First-principles data

When a gain peak (mostly the symmetric N-C stretch of CH3 bonded to N) in the infrared difference spectrum (after less before, reacting groups only, field normal to the surface, 20 cm-1 line width) of the step SiMe3(NMe2) → SiMe3* + NMe2* on bare Si(100), with buckled dimers (p(2×2)) (1.2 nm² cell) is calculated with r2SCAN+rVV10 (remark: the product may have lower forms), the harmonic wavenumber is 999 cm-1.

We ran r2SCAN+rVV10 on the band of the umbrella of SiH3 bonded to O (one mode per cell) at the reacting site after the step O-H* + SiH3(NiPr2) → O-SiH3* + HNiPr2 on amorphous SiO<sub>2</sub> with a surface OH density of 4.1 nm⁻² (slab model with a cell area of 1.5 nm²) (remark: such values missed their lab check in r2SCAN+rVV10; one small patch, and a learned potential made the glass; the product may have lower forms) and found that its harmonic wavenumber is 983 cm-1.

We ran PBEsol at r2SCAN's lattice on Ti on Si's site next to interstitial H in β-Si3N4 [P63/m] (charge -1, Cs symmetry, local vibrational mode: the highest of 8, mainly a stretch of Ti-H) and found that its harmonic wavenumber is 1688 cm-1.

We ran HSE06 at r2SCAN's lattice on C<sub>O</sub> in α-aluminum oxide (charge -2, C1 symmetry, local vibrational mode: the 2nd highest of 2) (remark: its lab check passed, but had no case like this; may lie within the host's longitudinal optical band) and found that its harmonic wavenumber is 912 cm-1.

We ran HSE06 at r2SCAN's lattice on the Ta<sub>Hf</sub>-H<sub>i</sub> associate in monoclinic hafnia [P2<sub>1</sub>/c, monoclinic] (charge 0, C1 symmetry, local vibrational mode: the 3rd highest of 3) and found that its harmonic wavenumber is 1020 cm-1.

We ran rev-vdW-DF2 on the band of the bend of GeH bonded to three Ge (mixed with the wag of AsH2 bonded to Ge; 5 modes per cell) at the reacting site after the step AsH3(g) → AsH2* + H* (at two bonded surface atoms (bare Ge and bare Ge)) on H-terminated Ge(110) (apart from the reaction site) (slab model with a cell area of 1.4 nm²) (remark: the product may have lower forms) and found that its intensity-weighted harmonic frequency ΣI_iω_i/ΣI_i is 545 cm-1.